{"compound": "thermal Ni₂Al₃ ALD on Al-terminated Ni₂Al₃(101̄1) with NiCl₂(tmeda) as the nickel precursor and Al(C₂H₅)₃ as the subsequent co-reactant", "system": "doses: 10 Pa for 2 s then 100 Pa for 10 s, with 5 s purges, tmeda: tetramethylethylenediamine", "method": "a mean-field microkinetic model on RPBE//rev-vdW-DF2 (worse than guessing on published processes)", "remark": "this model missed its lab check; the precursor already loosens a ligand as it lands; the model has no sink for the precursor's carbon, so any that stays limits growth; the precursor may be bound too weakly, as this method favours another spin; saturation is unsure, as dense layers rebuild the surface; no growth of Ni2Al3; that may be false, as this functional puts deposition too far uphill", "net Al growth per cycle (100 °C) [atoms/nm²]": 0.00, "net Ni growth per cycle (100 °C) [atoms/nm²]": 0.00}
{"compound": "thermal ALD of NiAl on Al/Ni-terminated NiAl(110) from Ni(dmap)2, then AlH(CH3)2", "system": "doses: 10 Pa for 2 s then 100 Pa for 10 s, with 5 s purges, dmap: 1-dimethylamino-2-propoxide", "method": "a mean-field microkinetic model on RPBE//rev-vdW-DF2 (worse than guessing on published processes)", "remark": "this model missed its lab check; growth from the precursor alone may be false; the model has no sink for the precursor's carbon, so any that stays limits growth; saturation is unsure, as dense layers rebuild the surface; the cycles deposit an excess of the co-reactant's metal, with solid C favoured; the co-reactant alone keeps depositing its own metal", "net Al growth per cycle (400 °C) [atoms/nm²]": 5.1, "net Ni growth per cycle (400 °C) [atoms/nm²]": 0.00}
{"compound": "thermal ALD of CuAl on Al/Cu-terminated η2-CuAl(001) (axes b < c < a) from Cu(hfac)(cod), then Al(CH3CH(CH2)CH3)3", "system": "doses: 10 Pa for 2 s then 100 Pa for 10 s, with 5 s purges, cod: 1,5-cyclooctadiene, hfac: hexafluoroacetylacetonate", "method": "a mean-field microkinetic model on rev-vdW-DF2 (worse than guessing on published processes)", "remark": "this model missed its lab check; the precursor already loosens a ligand as it lands; the model has no sink for the precursor's carbon, so any that stays limits growth; saturation is unsure, as dense layers rebuild the surface; no growth of CuAl, with solid Al2O3 favoured; that may be false, as this functional puts deposition too far uphill; the co-reactant alone keeps depositing its own metal; not yet steady", "net Al growth per cycle (300 °C) [atoms/nm²]": 0.015, "net Cu growth per cycle (300 °C) [atoms/nm²]": 0.00}
{"compound": "thermal ALD of CuAl2 on Al/Cu-terminated θ-CuAl2(101) from Cu(P(CH3)3)Cp, then AlH3(N(CH3)3)", "system": "doses: 10 Pa for 2 s then 100 Pa for 10 s, with 5 s purges", "method": "a mean-field microkinetic model on rev-vdW-DF2 (worse than guessing on published processes)", "remark": "this model missed its lab check; the precursor already loosens a ligand as it lands; the model has no sink for the precursor's carbon, so any that stays limits growth; saturation is unsure, as dense layers rebuild the surface; unlimited, CVD-like growth from an endless supply of gas, off the film's composition, with solid C favoured; the amount may depend on the film's assumed reach; the co-reactant alone keeps depositing its own metal", "net Al growth per cycle (400 °C) [atoms/nm²]": 1.1e+07, "net Cu growth per cycle (400 °C) [atoms/nm²]": 40}
{"compound": "thermal ALD of RuAl on Al/Ru-terminated RuAl(110) from Ru(acac)2(CO)2, then Al(C2H5)3", "system": "doses: 10 Pa for 2 s then 100 Pa for 10 s, with 5 s purges, acac: acetylacetonate", "method": "a mean-field microkinetic model on RPBE//rev-vdW-DF2 (worse than guessing on published processes)", "remark": "this model missed its lab check; the model has no sink for the precursor's carbon, so any that stays limits growth; no growth of RuAl, with solid C favoured; that may be false, as this functional puts deposition too far uphill; not yet steady", "net Al growth per cycle (300 °C) [atoms/nm²]": 0.032, "net Ru growth per cycle (300 °C) [atoms/nm²]": 0.00, "net Al growth per cycle (400 °C) [atoms/nm²]": 0.0098, "net Ru growth per cycle (400 °C) [atoms/nm²]": 0.00}
{"compound": "thermal ALD of Al3Sc on Al/Sc-terminated Al3Sc(111) from ScCl3, then Al(N(CH3)2)3, then H2", "system": "doses: 10 Pa for 2 s then 100 Pa for 10 s then 100 Pa for 10 s, with 5 s purges", "method": "a mean-field microkinetic model on RPBE//rev-vdW-DF2 (worse than guessing on published processes)", "remark": "this model missed its lab check; saturation is unsure, as dense layers rebuild the surface; no growth of Al3Sc, with solid C favoured; that may be false, as this functional puts deposition too far uphill", "net Al growth per cycle (200 °C) [atoms/nm²]": 0.00, "net Sc growth per cycle (200 °C) [atoms/nm²]": 0.00}